Au$_{3}$SrZn$_{2}$ (P6/mmm, hexagonal) / PBEsol+SOC / mean density of states in a window of roughly ±0.2 eV centred on E$_{F}$: 0.425 states/eV per atom
CuGaRhTi (I$\bar{4}$m2, tetragonal), in the TiIrRhGa lattice / r2SCAN+SOC / mean density of states in a window of roughly ±0.2 eV centred on E$_{F}$: 0.885 states/eV per atom / ⟨v$_{F}$⟩: 1.960 10⁵ m/s
Cu2InSb2 (P-3m1) / DFT-PBEsol / mean density of states in a window of roughly ±0.2 eV centred on E$_{F}$: 0.373 states/eV per atom / Voigt–Reuss–Hill shear modulus: 22.16 GPa / isotropic Young's modulus in the Voigt–Reuss–Hill (VRH) scheme: 59.53 GPa / C11: 88.01 GPa / C12: 59.72 GPa / C13: 43.19 GPa
Ni$_{3}$Pb (P6$_{3}$/mmc, hexagonal) / DFT (LDA) / mean density of states in a window of roughly ±0.2 eV centred on E$_{F}$: 0.630 states/eV per atom
CoP$_{2}$RuSc (I$\bar{4}$m2, tetragonal) / hybrid DFT (HSE06) / mean density of states in a window of roughly ±0.2 eV centred on E$_{F}$: 0.279 states/eV per atom
MnPd2 (C2/m) / hybrid DFT (HSE06) (remark: not the ground state) / mean density of states in a window of roughly ±0.2 eV centred on E$_{F}$: 0.251 states/eV per atom / spin polarization around the Fermi energy: -13.45 % / max. atomic spin moment m$_{s}$: 4.469 μB [experiment: MnPd2 (orthorhombic, Pnma): ordered moment = 4 μB (powder, for Mn, sample with 32 at% Mn, neutron diffraction)]
CuPt (P4/mmm, tetragonal), in the PtPd lattice / OFR2 / mean density of states in a window of roughly ±0.2 eV centred on E$_{F}$: 1.051 states/eV per atom / ⟨v$_{F}$⟩: 3.600 10⁵ m/s
GeW (P2$_{1}$3, cubic), -3% [111] uniaxial strain / LDA+SOC / mean density of states in a window of roughly ±0.2 eV centred on E$_{F}$: 0.609 states/eV per atom
ordered BaMg$_{0.5}$Cd$_{1.5}$Ge$_{2}$ (C222, orthorhombic), +0.5% (001) biaxial strain / vdW-DF-C09 (remark: doubtful) / mean density of states in a window of roughly ±0.2 eV centred on E$_{F}$: 0.343 states/eV per atom
AgCoSn$_{4}$ (P4/mmm, tetragonal) / TPSS / mean density of states in a window of roughly ±0.2 eV centred on E$_{F}$: 0.534 states/eV per atom
FePtRe (P3m1, trigonal) / r2SCAN+SOC (remark: not the ground state) / mean density of states in a window of roughly ±0.2 eV centred on E$_{F}$: 1.030 states/eV per atom / max. atomic spin moment m$_{s}$: 2.614 μB / largest absolute orbital contribution to an atom's magnetic moment: 0.062 μB
B20 NiSi (P213), +1.2% uniaxial strain along [111] / TASK / mean density of states in a window of roughly ±0.2 eV centred on E$_{F}$: 0.289 states/eV per atom
MgSn2 (R-3m) / DFT (LDA) / mean density of states in a window of roughly ±0.2 eV centred on E$_{F}$: 0.309 states/eV per atom / ⟨v$_{F}$⟩: 8.538 10⁵ m/s
Sc2Co3Ir (R-3m) / hybrid DFT (HSE06) / mean density of states in a window of roughly ±0.2 eV centred on E$_{F}$: 0.638 states/eV per atom / Voigt–Reuss–Hill shear modulus: 71.76 GPa / isotropic Young's modulus in the Voigt–Reuss–Hill (VRH) scheme: 191.5 GPa / C11: 290.0 GPa / C12: 135.0 GPa / C13: 146.3 GPa
ordered Sr$_{0.5}$Ca$_{0.5}$Ir$_{2}$Ge$_{2}$ (Cmmm, orthorhombic) / SCAN / mean density of states in a window of roughly ±0.2 eV centred on E$_{F}$: 0.244 states/eV per atom
CdSeSnTe (R$\bar{3}$m, rhombohedral), in the PbSnSeTe lattice / DFT-PBEsol / mean density of states in a window of roughly ±0.2 eV centred on E$_{F}$: 0.122 states/eV per atom
AsBi$_{2}$GaIn$_{2}$ (Cm, monoclinic) / SCAN / mean density of states in a window of roughly ±0.2 eV centred on E$_{F}$: 0.383 states/eV per atom
BaAu2Sb2 (P21/m) / optB86b-vdW / mean density of states in a window of roughly ±0.2 eV centred on E$_{F}$: 0.349 states/eV per atom
BaSe$_{2}$Te (P4mm, tetragonal), +2% (001) biaxial strain / DFT-PBEsol (remark: doubtful: the k-points may have missed a band edge, or a crossing of bands) / mean density of states in a window of roughly ±0.2 eV centred on E$_{F}$: 0.080 states/eV per atom
CoMn$_{3}$Ni$_{4}$ (P4/mmm, tetragonal) / OFR2 (remark: not the ground state) / mean density of states in a window of roughly ±0.2 eV centred on E$_{F}$: 1.081 states/eV per atom / spin polarization around the Fermi energy: 22.94 % / max. atomic spin moment m$_{s}$: 1.908 μB
NiSbSc$_{2}$ (Amm2, orthorhombic) / DFT-PBEsol / mean density of states in a window of roughly ±0.2 eV centred on E$_{F}$: 0.645 states/eV per atom / ⟨v$_{F}$⟩: 2.794 10⁵ m/s
GeHf$_{4}$InN$_{2}$ (P$\bar{6}$m2, hexagonal) / PBEsol+SOC / mean density of states in a window of roughly ±0.2 eV centred on E$_{F}$: 0.383 states/eV per atom
AgAlIn2 (Amm2) / optB88-vdW / mean density of states in a window of roughly ±0.2 eV centred on E$_{F}$: 0.394 states/eV per atom / ⟨v$_{F}$⟩: 10.59 10⁵ m/s
NbRuTa (I4mm, tetragonal) / mBEEF / mean density of states in a window of roughly ±0.2 eV centred on E$_{F}$: 0.823 states/eV per atom / ⟨v$_{F}$⟩: 4.180 10⁵ m/s
Ga$_{2}$Ir$_{2}$La (I4/mmm, tetragonal) / WC / mean density of states in a window of roughly ±0.2 eV centred on E$_{F}$: 0.457 states/eV per atom
Ge$_{3}$P$_{4}$ (P$\bar{4}$3m, cubic), in the Si$_{3}$P$_{4}$ lattice / r2SCAN+D3(BJ) / mean density of states in a window of roughly ±0.2 eV centred on E$_{F}$: 0.066 states/eV per atom
CaRh$_{2}$SiTl (I4mm, tetragonal), at a pressure of 5 GPa / DFT-PBEsol / mean density of states in a window of roughly ±0.2 eV centred on E$_{F}$: 0.391 states/eV per atom
PPb (P$\bar{3}$m1, trigonal) / rev-vdW-DF2 / mean density of states in a window of roughly ±0.2 eV centred on E$_{F}$: 0.572 states/eV per atom / ⟨v$_{F}$⟩: 7.266 10⁵ m/s
Au2InSn (R3m) / DFT (LDA) / mean density of states in a window of roughly ±0.2 eV centred on E$_{F}$: 0.401 states/eV per atom
Cu$_{2}$LaPt$_{2}$ (P4/mmm, tetragonal) / DFT-PBEsol / mean density of states in a window of roughly ±0.2 eV centred on E$_{F}$: 0.413 states/eV per atom / Voigt–Reuss–Hill shear modulus: 34.43 GPa / isotropic Young's modulus in the Voigt–Reuss–Hill (VRH) scheme: 95.07 GPa / C11: 189.5 GPa / C12: 63.84 GPa / C13: 130.8 GPa
AgBaZn$_{2}$ (R3m, rhombohedral) / HISS / mean density of states in a window of roughly ±0.2 eV centred on E$_{F}$: 0.457 states/eV per atom / ⟨v$_{F}$⟩: 6.967 10⁵ m/s
Mg2RuGa3 (R-3m), -2% biaxial strain in the (0001) plane / MS-PBEl / mean density of states in a window of roughly ±0.2 eV centred on E$_{F}$: 0.355 states/eV per atom / strain energy per atom: 9.638 meV per atom / average in-plane normal stress (+ tensile, − compressive): -4.961 GPa